Computed values

Calculations on a single cobalt adatom on one pseudomorphic layer of Co on Cu(100) with GGA-PBEsol (remark: the added element's arrangement is assumed) yield a shortest adatom–Co bond length at the global-minimum site of 2.26 Å, a height above the topmost atom of the clean surface at the most stable adsorption site of 1.19 Å, an atoms-in-molecules (AIM) charge at the lowest-energy site of -0.03 e and an abs(m$_s$) of the adatom from Hirshfeld partitioning, lowest-energy adsorption site of 2.03 μ_B.